DFT results

rev-vdW-DF2 run on barium hafnium indium oxide Ba3Hf2InO9 (P-3m1, no. 164), calcium replacing barium (Ca_Ba) (site 1 of 2), sublattice concentration 1/6 finished: density of states within about 0.4 eV of the Fermi level = 0.755 states/eV per atom
r2SCAN run on platinum germanide Pt3Ge2 (Cmcm, no. 63), tin replacing germanium (Sn_Ge) (7-fold site), sublattice concentration 1/12 finished: substitution energy = 0.2 eV
PBEsol run on Sc2Ti2Sn2O (I4/mmm), neutral O vacancy, 35-atom cell, from the pure elements finished: defect formation energy = 5.6 eV
PBEsol+DMFT run on Fe2Al intermetallic (I4_1/amd, no. 141), (110) slab, thickness t = 5.0 Å finished: largest lasting moment of a d shell in the paramagnet = 2.458 μB, largest instantaneous moment of a d shell = 2.696 μB
SevenNet-l3i5 (machine-learned potential) run on yttrium palladium selenide Y2PdSe (R-3m, no. 166) finished: energy of formation = -1.2 eV per atom
r2SCAN+D3(BJ) run on ZrTiS2Se2 (P2/m, no. 10) finished: bulk modulus = 38 GPa
PBEsol run on rhodium platinum germanide RhPtGe (F-43m, no. 216), cobalt replacing rhodium (Co_Rh), sublattice concentration 1/8 finished: density of states within about 0.4 eV of the Fermi level = 0.401 states/eV per atom
PBEsol run on C15 TaCo2, iridium replacing cobalt (Ir_Co), sublattice concentration 1/16 finished: substitution energy = -0.2 eV